Formula, Symmetry, System, Theory, Remark, Result
InP, -, "Sb-for-P substitution (Sb_{P}), neutral, 1e20 defects/cm³", PBEsol (partly with r2SCAN force constants) + T-matrix and Boltzmann transport, the same calculation in r2SCAN missed its lab check, avg. phonon-defect relaxation rate 1/τ_def (f = 0.5 THz) 0.052 ns⁻¹; avg. phonon-defect relaxation rate 1/τ_def (f = 1 THz) 2.5 ns⁻¹; avg. phonon-defect relaxation rate 1/τ_def (f = 1.5 THz) 72 ns⁻¹; avg. phonon-defect relaxation rate 1/τ_def (f = 2 THz) 32 ns⁻¹; avg. phonon-defect relaxation rate 1/τ_def (f = 3 THz) 2.4 ns⁻¹
4H-SiC, -, "Li-for-Si substitution (Li_{Si}), 4H polytype, quasi-cubic (k) Si site, charge -3, no free-carrier scattering, 1e20 defects/cm³", r2SCAN + T-matrix and Boltzmann transport, this method missed its lab check on dopants that give free carriers; the defect's scattering is probably a little low, avg. phonon-defect relaxation rate 1/τ_def (f = 2 THz) 0.18 ns⁻¹; avg. phonon-defect relaxation rate 1/τ_def (f = 3 THz) 0.85 ns⁻¹; avg. phonon-defect relaxation rate 1/τ_def (f = 4 THz) 2.6 ns⁻¹; avg. phonon-defect relaxation rate 1/τ_def (f = 6 THz) 13 ns⁻¹; avg. phonon-defect relaxation rate 1/τ_def (f = 8 THz) 58 ns⁻¹; avg. phonon-defect relaxation rate 1/τ_def (f = 12 THz) 69 ns⁻¹
MgO, -, "V_O, neutral, 1e20 defects/cm³", PBEsol (partly with r2SCAN force constants) + T-matrix and Boltzmann transport, the same calculation in r2SCAN missed its lab check; the change in the bonds probably reaches beyond the atoms calculated; a lower structure may have been missed; this charge state may not be the stable one, avg. phonon-defect relaxation rate 1/τ_def (f = 2 THz) 0.25 ns⁻¹; avg. phonon-defect relaxation rate 1/τ_def (f = 3 THz) 1.1 ns⁻¹; avg. phonon-defect relaxation rate 1/τ_def (f = 4 THz) 3.2 ns⁻¹; avg. phonon-defect relaxation rate 1/τ_def (f = 6 THz) 17 ns⁻¹; avg. phonon-defect relaxation rate 1/τ_def (f = 8 THz) 46 ns⁻¹; avg. phonon-defect relaxation rate 1/τ_def (f = 12 THz) 54 ns⁻¹
zinc-blende GeSi, F-43m, "B interstitial defect (B_{i}), ordered model, charge +1, no free-carrier scattering, 1e20 defects/cm³", r2SCAN + T-matrix and Boltzmann transport, "this method missed its lab check on dopants that give free carriers; the real, disordered material conducts heat much less well", avg. phonon-defect relaxation rate 1/τ_def (f = 0.5 THz) 0.0014 ns⁻¹; avg. phonon-defect relaxation rate 1/τ_def (f = 1 THz) 0.032 ns⁻¹; avg. phonon-defect relaxation rate 1/τ_def (f = 1.5 THz) 0.25 ns⁻¹; avg. phonon-defect relaxation rate 1/τ_def (f = 2 THz) 1.5 ns⁻¹; avg. phonon-defect relaxation rate 1/τ_def (f = 3 THz) 38 ns⁻¹; avg. phonon-defect relaxation rate 1/τ_def (f = 4 THz) 87 ns⁻¹
ZnO, -, "Fe-for-Zn substitution (Fe_{Zn}), charge +1, 5 unpaired electrons, no free-carrier scattering, 1e20 defects/cm³", PBEsol (partly with r2SCAN force constants) + T-matrix and Boltzmann transport, the same calculation in r2SCAN missed its lab check on dopants that give free carriers; the defect's scattering is probably a little low; leaves out scattering by the defect's spin or reorientation; the longest shear waves are probably too slow, avg. phonon-defect relaxation rate 1/τ_def (f = 0.5 THz) 0.0034 ns⁻¹; avg. phonon-defect relaxation rate 1/τ_def (f = 1 THz) 0.053 ns⁻¹
ZnInGaO4, R3m, "Al-for-Ga substitution (Al_{Ga}), ordered model, neutral, 1e20 defects/cm³", HSE06 (partly with r2SCAN force constants) + T-matrix and Boltzmann transport, "the same calculation in r2SCAN missed its lab check; the real, disordered material conducts heat much less well", avg. phonon-defect relaxation rate 1/τ_def (f = 0.5 THz) 0.0025 ns⁻¹; avg. phonon-defect relaxation rate 1/τ_def (f = 1 THz) 0.039 ns⁻¹; avg. phonon-defect relaxation rate 1/τ_def (f = 1.5 THz) 0.20 ns⁻¹; avg. phonon-defect relaxation rate 1/τ_def (f = 2 THz) 0.64 ns⁻¹; avg. phonon-defect relaxation rate 1/τ_def (f = 3 THz) 5.8 ns⁻¹; avg. phonon-defect relaxation rate 1/τ_def (f = 4 THz) 4.5 ns⁻¹
Si, -, "W interstitial defect (W_{i}), neutral, 1e20 defects/cm³", PBEsol (partly with r2SCAN force constants) + T-matrix and Boltzmann transport, "the same calculation in r2SCAN missed its lab check; from a small supercell, whose images affect the defect strongly", avg. phonon-defect relaxation rate 1/τ_def (f = 1 THz) 1.7 ns⁻¹; avg. phonon-defect relaxation rate 1/τ_def (f = 1.5 THz) 11 ns⁻¹; avg. phonon-defect relaxation rate 1/τ_def (f = 2 THz) 56 ns⁻¹; avg. phonon-defect relaxation rate 1/τ_def (f = 3 THz) 260 ns⁻¹; avg. phonon-defect relaxation rate 1/τ_def (f = 4 THz) 190 ns⁻¹; avg. phonon-defect relaxation rate 1/τ_def (f = 6 THz) 190 ns⁻¹
beta-Ga2O3, -, "Ti-for-Ga substitution (Ti_{Ga}), octahedral Ga site, charge +1, no free-carrier scattering, 1e20 defects/cm³", HSE06 (partly with r2SCAN force constants) + T-matrix and Boltzmann transport, the same calculation in r2SCAN missed its lab check on dopants that give free carriers; the defect's scattering is probably a little low; the change in the bonds probably reaches beyond the atoms calculated; the longest shear waves are probably too slow, avg. phonon-defect relaxation rate 1/τ_def (f = 1 THz) 0.066 ns⁻¹
Ge, -, "Ni interstitial defect (Ni_{i}), neutral, 1e20 defects/cm³", HSE06 (partly with r2SCAN force constants) + T-matrix and Boltzmann transport, "the same calculation in r2SCAN missed its lab check; rough, as an atom is too loosely held to be harmonic", avg. phonon-defect relaxation rate 1/τ_def (f = 0.5 THz) 0.014 ns⁻¹; avg. phonon-defect relaxation rate 1/τ_def (f = 1 THz) 0.31 ns⁻¹; avg. phonon-defect relaxation rate 1/τ_def (f = 1.5 THz) 12 ns⁻¹; avg. phonon-defect relaxation rate 1/τ_def (f = 2 THz) 39 ns⁻¹; avg. phonon-defect relaxation rate 1/τ_def (f = 3 THz) 65 ns⁻¹; avg. phonon-defect relaxation rate 1/τ_def (f = 4 THz) 25 ns⁻¹
cubic diamond (C), -, "substitutional N (N_{C}), charge +1, no free-carrier scattering, 1e20 defects/cm³", PBEsol (partly with r2SCAN force constants) + T-matrix and Boltzmann transport, the same calculation in r2SCAN missed its lab check on dopants that give free carriers, avg. phonon-defect relaxation rate 1/τ_def (f = 4 THz) 0.0059 ns⁻¹; avg. phonon-defect relaxation rate 1/τ_def (f = 6 THz) 0.032 ns⁻¹; avg. phonon-defect relaxation rate 1/τ_def (f = 8 THz) 0.11 ns⁻¹; avg. phonon-defect relaxation rate 1/τ_def (f = 12 THz) 0.61 ns⁻¹; avg. phonon-defect relaxation rate 1/τ_def (f = 16 THz) 3.1 ns⁻¹; avg. phonon-defect relaxation rate 1/τ_def (f = 24 THz) 17 ns⁻¹
alpha-Al2O3, -, "Co-for-Al substitution (Co_{Al}), charge -1, 3 unpaired electrons, no free-carrier scattering, 1e20 defects/cm³", PBEsol (partly with r2SCAN force constants) + T-matrix and Boltzmann transport, the same calculation in r2SCAN missed its lab check on dopants that give free carriers; the defect's scattering is probably a little low; leaves out scattering by the defect's spin or reorientation, avg. phonon-defect relaxation rate 1/τ_def (f = 2 THz) 0.33 ns⁻¹; avg. phonon-defect relaxation rate 1/τ_def (f = 3 THz) 2.3 ns⁻¹; avg. phonon-defect relaxation rate 1/τ_def (f = 4 THz) 14 ns⁻¹; avg. phonon-defect relaxation rate 1/τ_def (f = 6 THz) 140 ns⁻¹; avg. phonon-defect relaxation rate 1/τ_def (f = 8 THz) 96 ns⁻¹; avg. phonon-defect relaxation rate 1/τ_def (f = 12 THz) 100 ns⁻¹
monoclinic HfO2, P21/c, "C on O's site, threefold O site, charge -2, no free-carrier scattering, 1e20 defects/cm³", HSE06 (partly with r2SCAN force constants) + T-matrix and Boltzmann transport, the same calculation in r2SCAN missed its lab check on dopants that give free carriers; the defect's scattering is probably a little low; the host's anharmonic force constants fit less well than usual, avg. phonon-defect relaxation rate 1/τ_def (f = 1.5 THz) 3.4 ns⁻¹; avg. phonon-defect relaxation rate 1/τ_def (f = 2 THz) 18 ns⁻¹; avg. phonon-defect relaxation rate 1/τ_def (f = 3 THz) 69 ns⁻¹; avg. phonon-defect relaxation rate 1/τ_def (f = 4 THz) 55 ns⁻¹; avg. phonon-defect relaxation rate 1/τ_def (f = 6 THz) 66 ns⁻¹; avg. phonon-defect relaxation rate 1/τ_def (f = 8 THz) 91 ns⁻¹
wurtzite GaN, P63mc, "interstitial H, charge +1, no free-carrier scattering, 1e20 defects/cm³", r2SCAN + T-matrix and Boltzmann transport, "this method missed its lab check on dopants that give free carriers; the defect's scattering is probably a little low; rough, as an atom is too loosely held to be harmonic", avg. phonon-defect relaxation rate 1/τ_def (f = 1 THz) 0.56 ns⁻¹; avg. phonon-defect relaxation rate 1/τ_def (f = 1.5 THz) 4.2 ns⁻¹; avg. phonon-defect relaxation rate 1/τ_def (f = 2 THz) 27 ns⁻¹; avg. phonon-defect relaxation rate 1/τ_def (f = 3 THz) 170 ns⁻¹; avg. phonon-defect relaxation rate 1/τ_def (f = 4 THz) 64 ns⁻¹; avg. phonon-defect relaxation rate 1/τ_def (f = 6 THz) 55 ns⁻¹
cubic In2O3, -, "Al interstitial defect (Al_{i}), charge +3, no free-carrier scattering, 1e20 defects/cm³", HSE06 (partly with r2SCAN force constants) + T-matrix and Boltzmann transport, the same calculation in r2SCAN missed its lab check on dopants that give free carriers; the defect's scattering is probably a little low, avg. phonon-defect relaxation rate 1/τ_def (f = 0.5 THz) 0.26 ns⁻¹; avg. phonon-defect relaxation rate 1/τ_def (f = 1 THz) 5.6 ns⁻¹; avg. phonon-defect relaxation rate 1/τ_def (f = 1.5 THz) 51 ns⁻¹; avg. phonon-defect relaxation rate 1/τ_def (f = 2 THz) 110 ns⁻¹; avg. phonon-defect relaxation rate 1/τ_def (f = 3 THz) 150 ns⁻¹; avg. phonon-defect relaxation rate 1/τ_def (f = 4 THz) 150 ns⁻¹